Calculations on the reaction [CO2]H* + RuO4 → [CO2]ORuO2(OH)* at a full inhibitor layer of HCOOH (bound by HCOOH + OH* → CHO2* + H2O; 4.1 per nm²) on non-crystalline SiO₂ with 4.1 surface OH groups per square nanometer (1.45 nm² periodic slab model) with r²SCAN+rVV10 (remark: an unconfirmed saddle; one patch of a glass that a learned potential made; the slab has a lower form) yield a transition-state H–O distance (reacting atoms) of 1.27 Å, a transition-state C–O distance (reacting atoms) of 2.06 Å and a transition-state C–H distance (reacting atoms) of 1.29 Å.